Computed values

| Formula | Symmetry | System | Method | Remark | Result |
|---|---|---|---|---|---|
| amorphous multicomponent oxide with In, Ga and Zn cations in a mole ratio of 3:1:1 | - | O atom (bonded to 1 In and 2 Zn; to 2 In and 2 Zn without the defect; 3.85 Å from the defect) at interstitial H (charge -1; as a hydroxyl; nearest metals Ga at 2.4 Å, Zn at 2.5 Å, In at 2.6 Å, In at 2.8 Å and In at 2.9 Å) | HSE06 on r²SCAN geometries | such values missed their lab check; a learned potential made the glass; it may ionize in a larger cell; metals trap two of the electrons, and in HSE06 such forms are almost never as stable as charge +1; includes a lasting rearrangement of the glass; the sign means little, as η is near 1 | ¹⁷O quadrupolar coupling constant C_Q -2.06 MHz |
| elementary step SiHCl3* → SiHCl2* + Cl* on the Co/Si-terminated CoSi(100) surface precovered by 1.3 iPr-amd nm⁻² | - | 1.56 nm² cell, iPr-amd: N,N'-diisopropylacetamidinate | rev-vdW-DF2 | the saddle is mainly another motion than the bond's breaking | Si–Cl distance in the transition state, breaking bond 2.16 Å; absolute value of the transition-state imaginary frequency, frozen slab 112 cm-1; net adsorbate charge at the transition state from Bader analysis -0.26 e; E_ZPE(TS) − E_ZPE(IS) -0.07 eV |
| product complex (PC) of the gas-phase protolysis reaction Ta(N(CH3)2)5 + HI → Ta(N(CH3)2)4I + HN(CH3)2 | - | singlet state | PBE0-D3(BJ)//ωB97X-D3(BJ) | not checked against measurements | ΔH(298 K) relative to separated reactants -144.9 kJ mol⁻¹ |
| bare Rh(111) | - | band of the antisymmetric Rh-O stretch of O bonded to C and three Rh (mixed with the skeletal bend at Rh bonded to O and 9 Rh; 2 modes per cell) at the reacting site before the step OMe* → O* + CH3* (earlier: OMe is adsorbed alone), 1.0 nm² cell | DFT (PBEsol) | - | average length of the stretching bonds 2.117 Å |
| Cl at an interstitial site in amorphous InGaZnO4 formed by cooling at 270 K/ps | - | - | DD-PBE0 | a learned potential made the glass; not checked against measurements; a lower hop is often missed; one hop doesn't show how mobile it is | standard deviation over sites of the lowest single-hop barrier for Cl migration, charge -1 0.52 eV |
| reorganized form of the bare monoclinic ZrO2 (001) facet after removal of 8.4 O/nm² and addition of 2 F in place of each | - | A = 1.07 nm² per surface cell | HSE06//r²SCAN+rVV10 | a rebuilt layer, which a real surface needn't reach | ΔE_vac vs. the unmodified surface (referenced to the potential deep in the slab) 1.46 eV |
| the aqueous reaction S(O)2(OH)(OOH) + Ge(OH)(SiH3)3 → H2SO4 + Ge(OH)(SiH3)2(OSiH3) | - | undissociated molecules at 1 mol/L in pure water, no explicit solvent | LC-ωPBE-D3(BJ)/SMD//B3LYP-D4 | checked against only a few measurements | reaction free energy at 25 °C -458.7 kJ mol⁻¹ |
| reaction tmeda* → CH3N(CH2)CH2CH2N(CH3)CH3* + H* on Al-terminated NiAl(100) | - | tmeda: tetramethylethylenediamine | optB88-vdW//rev-vdW-DF2 | the same calculation in rev-vdW-DF2 missed its lab check | activation barrier relative to the adsorbed reactant 1.25 eV; transition-state energy referenced to the vapour-phase reactant -0.57 eV |
| bare Pt(111) | - | surface Pt atom (bonded to H and 9 Pt; 0.2 Å above the adsorbate-free surface's top heavy atom) beside reacted HBr (split into Br (on Pt) and H (on Pt)), coverage 0.94 per nm² | r²SCAN+rVV10 | other products may be lower | r(Pt-H) 1.54 Å; shortest Pt–Pt bond 2.71 Å; largest bonded Pt–Pt distance 2.89 Å |
| MgO | Fm-3m | Hg on Mg's site, charge +1, spin 1/2, about D4h symmetry, nucleus: Hg with 6 O at 2.17 to 2.29 Å, part of the defect and with the most spin | r²SCAN on HSE06 geometries | the isotropic part lacks core polarization | Fermi contact hyperfine coupling of ¹⁹⁹Hg -1289 MHz; anisotropic ¹⁹⁹Hg hyperfine constant b (A∥ = a + 2b) -134 MHz |
| bare Ru(0001) surface | - | gain peak (mostly the umbrella of CH3 bonded to three Ru) in the infrared difference spectrum (after less before, reacting groups only, field normal to the surface, 20 cm-1 line width) of the step OMe* → O* + CH3* (earlier: OMe is adsorbed alone), A_cell = 1.0 nm² | r²SCAN+rVV10 | such values missed their lab check in r2SCAN+rVV10; the product may have lower forms | harm. freq. 1190 cm-1 |
| α-AlF3(01-12) at its fivefold-coordinated site | - | reaction Al(N2H4)2* + 3 F* → Al vacancy + AlF3(N2H4)2(g) at a top Al atom (originally bonded to 5 F), A = 1.92 nm² per surface cell | rev-vdW-DF2//r²SCAN+rVV10 | not checked against measurements; a state may be metastable | energy change on desorption of the etch product 5.05 eV |
| a-Si:H with C_H = 10 at.% (simulation cell: H12Si108) | - | reaction Si-H + HBr → Si-Br + H2 of one molecule with one Si-H bond, one selected 1.49 Å bond with a low TS, the attacked Si bonded to H at 1.49 Å and to Si at 2.32, 2.32 and 2.35 Å, the leaving H bonded to 1 Si | PBE0-D3(BJ) on r²SCAN+rVV10 geometries | a learned potential made the glass; the highest of 3 saddles; a higher saddle may lie on the way | calculated zone-center band gap of the transition-state supercell 2.18 eV |
| Ge(100)-p(2×2) (clean, buckled dimers) | - | surface Ge atom (bonded to 3 Ge, and to P of the adsorbate; 0.5 Å below the adsorbate-free surface's top heavy atom) beside reacted PCl3 (split into Cl2P (on Ge) and Cl (on Ge)), 0.78 nm⁻² coverage | PBEsol ΔSCF on r²SCAN+rVV10 geometries | its lab check passed, but had no case like this; a 3p hole stands in for the 3d one; other products may be lower | Ge 3d5/2 core ionization energy (relative to the vacuum level of the surface with no adsorbate, calibrated using one experimental peak) 33.98 eV; Ge 3d5/2 binding energy shift relative to the substrate peak 0.15 eV |
| cubic Sc2O3 | Ia-3 | Mg on Sc's site next to a vacancy of O, in its lowest form at each charge | r2SCAN meta-GGA | the supercell may bias an open shell's anisotropy; not checked against measurements | min. slope of formation energy vs. (001) biaxial tensile strain across orientational variants of the defect, charge 0 12 meV/%; maximum dE_f/dε over defect orientations for biaxial tensile strain in the (001) plane, charge state 0 26 meV/%; strain derivative of the defect formation energy for uniaxial stress along [110] (tensile strain positive), charge state 0, minimum over defect orientations -9 meV/%; strain derivative of the defect formation energy for uniaxial stress along [110] (tensile strain positive), charge state 0, maximum over defect orientations 23 meV/% |
| iron at the coincidence-lattice interface of molybdenum (110) with the (0001) face of β-phase Si3N4 | - | 1 solute per 1.05 nm², 15:2 surface unit cell match, twist angle 19.5°, Si3N4 strain 3.6% and 1.5% | DFT (PBEsol) | the same calculation in r2SCAN missed its lab check; an idealized interface, with no sites tried inside the Si3N4; the fracture surfaces are metastable; the parted face has a broken bond, near which the guest sits; includes a transfer of charge that parted faces wouldn't have | ΔW_sep per solute atom (Rice-Wang), solute on the Si3N4 fracture surface, negative for embrittlement -0.05 eV |